Simulation summary

Formula	Space group	Method	Remark	Mixing enthalpy with respect to R-3m La2Pd and R-3m La2Co [meV atom⁻¹]
La8Co3Pd	R-3m	r2SCAN	doubtful: it includes the strain energy of another functional's geometry	-15.22